Compound; Symmetry; Theory; Remark; Result
GdCo; P63/mmc, no. 194; r²SCAN; not an altermagnet; "spin polarisation of the current along its most favourable direction 0.00 %; maximal altermagnetic spin-splitting energy 0.00 eV; mean altermagnetic spin-splitting energy ⟨ΔE⟩ 0.000 eV"
FeVO4; P-421m; r²SCAN+U; -; "spin polarisation of the current along its most favourable direction 0.00 %; maximal altermagnetic spin-splitting energy 0.00 eV; mean altermagnetic spin-splitting energy ⟨ΔE⟩ 0.000 eV; energy by which the lowest altermagnetic ordering is favored over its best non-AM competitor -5.1 meV per magnetic atom"
AgVI3; R3c, no. 161; r²SCAN+U+rVV10; not an altermagnet; "spin polarisation of the current along its most favourable direction 0.00 %; maximal altermagnetic spin-splitting energy 0.00 eV; mean altermagnetic spin-splitting energy ⟨ΔE⟩ 0.000 eV"
HoFeC2; Amm2; r²SCAN; -; "spin polarisation of the current along its most favourable direction 0.00 %; maximal altermagnetic spin-splitting energy 0.00 eV; mean altermagnetic spin-splitting energy ⟨ΔE⟩ 0.000 eV"
BiRuO4; P21, no. 4; r²SCAN; not an altermagnet; "spin polarisation of the current along its most favourable direction 0.00 %; maximal altermagnetic spin-splitting energy 0.00 eV; mean altermagnetic spin-splitting energy ⟨ΔE⟩ 0.000 eV"
YFe; I41/amd; r²SCAN; -; "spin polarisation of the current along its most favourable direction 2 %; maximal altermagnetic spin-splitting energy 0.61 eV; mean altermagnetic spin-splitting energy ⟨ΔE⟩ 0.075 eV; energy by which the lowest altermagnetic ordering is favored over its best non-AM competitor 47.3 meV per magnetic atom"
thortveitite-type copper pyroarsenate; -; r²SCAN+U; not an altermagnet; "spin polarisation of the current along its most favourable direction 0.00 %; maximal altermagnetic spin-splitting energy 0.00 eV; mean altermagnetic spin-splitting energy ⟨ΔE⟩ 0.000 eV"
Ba2La4CuPtO10; Cmmm, no. 65; r²SCAN+U; not an altermagnet; "spin polarisation of the current along its most favourable direction 0.00 %; maximal altermagnetic spin-splitting energy 0.00 eV; mean altermagnetic spin-splitting energy ⟨ΔE⟩ 0.000 eV"
Ca7Cu17O24; Pmm2, no. 25; r²SCAN+U; not an altermagnet; "spin polarisation of the current along its most favourable direction 0.00 %; maximal altermagnetic spin-splitting energy 0.00 eV; mean altermagnetic spin-splitting energy ⟨ΔE⟩ 0.000 eV"
Ge2MoO6; C2/c, no. 15; r²SCAN+U; not an altermagnet; "spin polarisation of the current along its most favourable direction 0.00 %; maximal altermagnetic spin-splitting energy 0.00 eV; mean altermagnetic spin-splitting energy ⟨ΔE⟩ 0.000 eV"
V2MoO5; C2/c; r²SCAN+U; not an altermagnet; "spin polarisation of the current along its most favourable direction 0.00 %; maximal altermagnetic spin-splitting energy 0.00 eV; mean altermagnetic spin-splitting energy ⟨ΔE⟩ 0.000 eV"
CuB2O4; I-42d; r²SCAN+U+rVV10; not an altermagnet, but too close in energy to one to be ranked; "spin polarisation of the current along its most favourable direction 0.00 %; maximal altermagnetic spin-splitting energy 0.00 eV; mean altermagnetic spin-splitting energy ⟨ΔE⟩ 0.000 eV"
TiV2O5; Cc, no. 9; r²SCAN+U; not an altermagnet; "spin polarisation of the current along its most favourable direction 0.00 %; maximal altermagnetic spin-splitting energy 0.00 eV; mean altermagnetic spin-splitting energy ⟨ΔE⟩ 0.000 eV"
TbFeC; P42/mmc; r²SCAN; -; "spin polarisation of the current along its most favourable direction 0.00 %; maximal altermagnetic spin-splitting energy 0.00 eV; mean altermagnetic spin-splitting energy ⟨ΔE⟩ 0.000 eV; energy by which the lowest altermagnetic ordering is favored over its best non-AM competitor -160.8 meV per magnetic atom"
CuHg(SeO3)2; P21/c; r²SCAN; -; "spin polarisation of the current along its most favourable direction 0.00 %; maximal altermagnetic spin-splitting energy 0.00 eV; mean altermagnetic spin-splitting energy ⟨ΔE⟩ 0.000 eV; energy by which the lowest altermagnetic ordering is favored over its best non-AM competitor -5.2 meV per magnetic atom"
Mn4Ni3Cu9; P4/mmm, no. 123; r²SCAN; -; "spin polarisation of the current along its most favourable direction 44 %; maximal altermagnetic spin-splitting energy 0.70 eV; mean altermagnetic spin-splitting energy ⟨ΔE⟩ 0.103 eV; energy by which the lowest altermagnetic ordering is favored over its best non-AM competitor 40.8 meV per magnetic atom"
MnFe2IrB2; I41md, no. 109; r²SCAN; not an altermagnet, but too close in energy to one to be ranked; "spin polarisation of the current along its most favourable direction 0.00 %; maximal altermagnetic spin-splitting energy 0.00 eV; mean altermagnetic spin-splitting energy ⟨ΔE⟩ 0.000 eV"
NiIrO4; P-421m; r²SCAN+U; not an altermagnet; "spin polarisation of the current along its most favourable direction 0.00 %; maximal altermagnetic spin-splitting energy 0.00 eV; mean altermagnetic spin-splitting energy ⟨ΔE⟩ 0.000 eV"
MgTi3O6; R-3, no. 148; r²SCAN+U; not an altermagnet; "spin polarisation of the current along its most favourable direction 0.00 %; maximal altermagnetic spin-splitting energy 0.00 eV; mean altermagnetic spin-splitting energy ⟨ΔE⟩ 0.000 eV"
hcp iron; -; r²SCAN; not an altermagnet; "spin polarisation of the current along its most favourable direction 0.00 %; maximal altermagnetic spin-splitting energy 0.00 eV; mean altermagnetic spin-splitting energy ⟨ΔE⟩ 0.000 eV"
Zr11VO24; P1, no. 1; r²SCAN+U; not an altermagnet; "spin polarisation of the current along its most favourable direction 0.00 %; maximal altermagnetic spin-splitting energy 0.00 eV; mean altermagnetic spin-splitting energy ⟨ΔE⟩ 0.000 eV"
TmScMn2C2; P-4m2, no. 115; r²SCAN; -; "spin polarisation of the current along its most favourable direction 44 %; maximal altermagnetic spin-splitting energy 1.90 eV; mean altermagnetic spin-splitting energy ⟨ΔE⟩ 0.912 eV; energy by which the lowest altermagnetic ordering is favored over its best non-AM competitor 13.3 meV per magnetic atom"
Sr2Bi2NiMnGe2O12; Cc, no. 9; r²SCAN; not an altermagnet; "spin polarisation of the current along its most favourable direction 0.00 %; maximal altermagnetic spin-splitting energy 0.00 eV; mean altermagnetic spin-splitting energy ⟨ΔE⟩ 0.000 eV"
Mn4Ni2PdCu9; P4/mmm, no. 123; r²SCAN; -; "spin polarisation of the current along its most favourable direction 37 %; maximal altermagnetic spin-splitting energy 0.73 eV; mean altermagnetic spin-splitting energy ⟨ΔE⟩ 0.104 eV; energy by which the lowest altermagnetic ordering is favored over its best non-AM competitor 29.9 meV per magnetic atom"